Calculations on FeSi-type ZrSb with r²SCAN yield a unit-cell parameter a of 5.674 Å. With r2SCAN+rVV10, we obtain for Zn+Ta co-substituted rocksalt AlN (cation-site fractions: 8.33% Zn, 4.17% Ta) (stress-free, one quasi-random Al42Zn4Ta2N48 cell) (remark: not checked against measurements) an a lattice parameter of 4.086 Å. With GGA-PBEsol, we obtain for layered hexagonal GaN alloyed with Zn and Ti (4.17% and 4.17% of the cation sublattice, respectively), flat layers imposed (stress-free, one quasi-random Ga44Zn2Ti2N48 cell) (remark: not checked against measurements) an a lattice parameter of 3.314 Å and a c lattice parameter of 4.711 Å. Calculations on Cd-doped polar orthorhombic Hf₀.₅Zr₀.₅O₂ (Pca2₁) with Cd on 3.12% of cation sites and charge-compensating vacancies on 1.56% of O sites (stress-free, one quasi-random Zr16Hf15CdO63 cell) with r²SCAN (remark: not checked against measurements) yield an a lattice parameter of 5.267 Å, a unit-cell edge b of 5.053 Å and a c lattice parameter of 5.097 Å.